Computed values

Task: estimate the r2SCAN meta-GGA result for a germanium-for-silicon substitution (Ge_Si) (next to 6 Sc and 3 Zr) in ScZrSi (space group No. 157) (1 in every 18 substituted).
Answer: lattice constant a 7.362 Å, lattice constant c 3.769 Å, mean distance from the doped site to its 9 nearest neighbours 2.796 Å and change in volume per atom 0.099 %

Task: estimate the DFT (PBEsol) result for the (110) surface of FeRh2Al3 (space group P4/mmm) (4.1 Å film).
Answer: mean distance to the nearest neighbour 2.471 Å, distance between the film's outermost nuclei 2.391 Å and shortest distance between two atoms 2.446 Å

Task: estimate the HLE17 result for a mercury-for-silver substitution (Hg_Ag) in AgNCO (space group No. 11) (1 in every 8 substituted).
Answer: net spin moment of the cell 0.999 μB and largest spin moment on one atom 0.411 μB

Task: estimate the LAK result for Mg2MnI6 (space group No. 162).
Answer: mean electron mass 1.26 m_e

Task: estimate the HSE06 hybrid DFT result for a zirconium-for-tantalum substitution (Zr_Ta) (next to 4 Mo and 10 Ta) in Ta5Mo2 (space group No. 166) (20% Zr substitution).
Answer: density of states within about 0.4 eV of the Fermi level 0.729 states/eV per atom

Q: What does HSE12s give for a nickel-for-iron substitution (Ni_Fe) (site 2 of 2) in Fe2CoPt3 (space group No. 123) (25% Ni substitution)?
A: The density of states within about 0.4 eV of the Fermi level is 0.341 states/eV per atom, the spin polarisation near the Fermi level is -37.20 %, the net spin moment of the cell is 17.83 μB and the largest spin moment on one atom is 3.563 μB.

Q: What does DFT-LDA give for a neutral nitrogen self-interstitial (N_i) in ordered In0.5Al0.5N (space group No. 31) (relative to the pure elements, supercell of 32 atoms) (remark: doubtful: it includes the strain energy of another functional's geometry)?
A: The defect formation energy is 3.27 eV.

Task: estimate the r2SCAN meta-GGA result for a molybdenum-for-iron substitution (Mo_Fe) (next to 8 Fe) in Mn7Fe9 (space group No. 221) (1 in every 18 substituted) (remark: doubtful).
Answer: density of states within about 0.4 eV of the Fermi level 1.007 states/eV per atom, spin polarisation near the Fermi level 37.02 %, net spin moment of the cell 54.9 μB and largest spin moment on one atom 2.514 μB